Calculations on Li2AuBi (F-43m, no. 216) (at the r2SCAN equilibrium geometry) with LAK + Boltzmann transport with a constant mean free path (remark: the same calculation in r2SCAN missed its lab check; the lattice has imaginary phonons at 295 K in one or more functionals) yield an ordinary Hall coefficient R_0 in the weak-field limit at 295 K (negative for electron-like carriers) of -8.54 ×10⁻¹⁰ m³/C.
With LAK + Boltzmann transport with a constant relaxation time, we obtain for CaPt5 (P6/mmm, no. 191) (at the r2SCAN equilibrium geometry) (remark: the same calculation in r2SCAN missed its lab check on Hall coefficients for a constant mean free path; the mean Hall coefficient's sign depends on the scattering that is assumed) an ordinary R_H at 295 K (H ∥ a, low-field limit, negative if electron-like) of 0.817 ×10⁻¹⁰ m³/C, a low-field ordinary Hall coefficient R_H at 295 K for B ∥ c of 2.09 ×10⁻¹⁰ m³/C and an ordinary R_H at 295 K (low-field limit, directional average, negative if electron-like) of 1.24 ×10⁻¹⁰ m³/C.
With HSE06 + Boltzmann transport with a constant relaxation time, we obtain for CaZn2Ge2 (I4/mmm, no. 139) (at the r2SCAN equilibrium geometry) (remark: the same calculation in r2SCAN missed its lab check on Hall coefficients for a constant mean free path; a component's sign depends on the scattering that is assumed) an ordinary R_H at 295 K (H ∥ a, low-field limit, negative if electron-like) of 5.84 ×10⁻¹⁰ m³/C, a low-field ordinary Hall coefficient R_H at 295 K for B ∥ c of 2.23 ×10⁻¹⁰ m³/C and an ordinary R_H at 295 K (low-field limit, directional average, negative if electron-like) of 4.64 ×10⁻¹⁰ m³/C.
Calculations on D88 Zr5Si3 (at the r2SCAN equilibrium geometry) with LAK + Boltzmann transport with a constant relaxation time (remark: the same calculation in r2SCAN missed its lab check on Hall coefficients for a constant mean free path; a component's sign depends on the scattering that is assumed) yield an ordinary R_H at 295 K (H ∥ a, low-field limit, negative if electron-like) of 0.345 ×10⁻¹⁰ m³/C, a low-field ordinary Hall coefficient R_H at 295 K for B ∥ c of 11.2 ×10⁻¹⁰ m³/C and an ordinary R_H at 295 K (low-field limit, directional average, negative if electron-like) of 3.98 ×10⁻¹⁰ m³/C.
Calculations on BaCdGe (P63/mmc, no. 194) (at the r2SCAN equilibrium geometry) with HSE06 + Boltzmann transport with a constant mean free path (remark: the same calculation in r2SCAN missed its lab check; its Fermi surface is small, so slight doping could change this greatly; the mean Hall coefficient's sign depends on the scattering that is assumed; so anisotropic that a polycrystal's value can lie far from the mean) yield an ordinary R_H at 295 K (H ∥ a, low-field limit, negative if electron-like) of -133 ×10⁻¹⁰ m³/C, a low-field ordinary Hall coefficient R_H at 295 K for B ∥ c of 194 ×10⁻¹⁰ m³/C and an ordinary R_H at 295 K (low-field limit, directional average, negative if electron-like) of -23.9 ×10⁻¹⁰ m³/C.
Calculations on MgPt5P (P4/mmm, no. 123) (at the r2SCAN equilibrium geometry) with PBEsol + Boltzmann transport with a constant relaxation time (remark: the same calculation in r2SCAN missed its lab check on Hall coefficients for a constant mean free path) yield an ordinary R_H at 295 K (H ∥ a, low-field limit, negative if electron-like) of 5.53 ×10⁻¹⁰ m³/C, a low-field ordinary Hall coefficient R_H at 295 K for B ∥ c of 1.92 ×10⁻¹⁰ m³/C and an ordinary R_H at 295 K (low-field limit, directional average, negative if electron-like) of 4.33 ×10⁻¹⁰ m³/C.
With r²SCAN + Boltzmann transport with a constant relaxation time, we obtain for LaAu2Si2 (I4/mmm, no. 139) (at the r2SCAN equilibrium geometry) (remark: this method missed its lab check on Hall coefficients for a constant mean free path) an ordinary R_H at 295 K (H ∥ a, low-field limit, negative if electron-like) of 2.83 ×10⁻¹⁰ m³/C, a low-field ordinary Hall coefficient R_H at 295 K for B ∥ c of 0.500 ×10⁻¹⁰ m³/C and an ordinary R_H at 295 K (low-field limit, directional average, negative if electron-like) of 2.05 ×10⁻¹⁰ m³/C.
Calculations on LuZn2 (Imma, no. 74) (r2SCAN-relaxed structure, a < b < c) with HSE06 + Boltzmann transport with a constant relaxation time (remark: the same calculation in r2SCAN missed its lab check on Hall coefficients for a constant mean free path) yield an ordinary R_H at 295 K (H ∥ a, low-field limit, negative if electron-like) of -0.942 ×10⁻¹⁰ m³/C, a low-field Hall coefficient R_0 for H ∥ b at T = 295 K of 6.40 ×10⁻¹⁰ m³/C, a low-field ordinary Hall coefficient R_H at 295 K for B ∥ c of 1.29 ×10⁻¹⁰ m³/C and an ordinary R_H at 295 K (low-field limit, directional average, negative if electron-like) of 2.25 ×10⁻¹⁰ m³/C.
Calculations on Sc2Ir5SiB2 (P4/mbm, no. 127) (at the r2SCAN equilibrium geometry) with PBEsol + Boltzmann transport with a constant mean free path (remark: the same calculation in r2SCAN missed its lab check; so anisotropic that a polycrystal's value can lie far from the mean) yield an ordinary R_H at 295 K (H ∥ a, low-field limit, negative if electron-like) of -1.72 ×10⁻¹⁰ m³/C, a low-field ordinary Hall coefficient R_H at 295 K for B ∥ c of -16.5 ×10⁻¹⁰ m³/C and an ordinary R_H at 295 K (low-field limit, directional average, negative if electron-like) of -6.64 ×10⁻¹⁰ m³/C.
Calculations on Li2AgSn2 (I41/amd, no. 141) (at the r2SCAN equilibrium geometry) with r²SCAN + Boltzmann transport with a constant mean free path (remark: this method missed its lab check) yield an ordinary R_H at 295 K (H ∥ a, low-field limit, negative if electron-like) of 8.39 ×10⁻¹⁰ m³/C, a low-field ordinary Hall coefficient R_H at 295 K for B ∥ c of 5.11 ×10⁻¹⁰ m³/C and an ordinary R_H at 295 K (low-field limit, directional average, negative if electron-like) of 7.30 ×10⁻¹⁰ m³/C.
With PBEsol + Boltzmann transport with a constant relaxation time, we obtain for YRuGa3 (Pm-3m) (r2SCAN structure) (remark: the same calculation in r2SCAN missed its lab check on Hall coefficients for a constant mean free path; the mean Hall coefficient's sign depends on the scattering that is assumed) an ordinary Hall coefficient R_0 in the weak-field limit at 295 K (negative for electron-like carriers) of -0.966 ×10⁻¹⁰ m³/C.
Calculations on LaAu (Pnma, no. 62) (r2SCAN-optimized geometry with lattice parameters b < c < a) with r²SCAN+SOC + Boltzmann transport with a constant mean free path (remark: the same calculation in r2SCAN missed its lab check; a component's sign depends on the scattering that is assumed) yield an ordinary R_H at 295 K (H ∥ a, low-field limit, negative if electron-like) of 4.08 ×10⁻¹⁰ m³/C, a low-field Hall coefficient R_0 for H ∥ b at T = 295 K of 3.47 ×10⁻¹⁰ m³/C, a low-field ordinary Hall coefficient R_H at 295 K for B ∥ c of -1.71 ×10⁻¹⁰ m³/C and an ordinary R_H at 295 K (low-field limit, directional average, negative if electron-like) of 1.95 ×10⁻¹⁰ m³/C.